Simulation summary

With DFT (PBE), we obtain for Na2CO3 in P63/mmc (+4.5% biaxial strain in the (0001) plane, other dimensions held) a mean nearest-neighbour distance of 1.741 Å, a shortest C–X distance (X in the first shell) of 1.304 Å and a largest C–ligand distance in the first coordination shell of 1.304 Å. With DFT (r2SCAN), we obtain for tetragonal In4Cu3 in I4/mmm ((100) in-plane biaxial strain of +3%) a unit cell dimension c of 28.46 Å, a crystal density of 7.774 g/cc, a mean nearest-neighbour distance of 2.740 Å, a shortest In–X distance (X in the first shell) of 2.789 Å, a largest In–ligand distance in the first coordination shell of 3.754 Å and a strain perpendicular to the (100) plane of -2.639 %.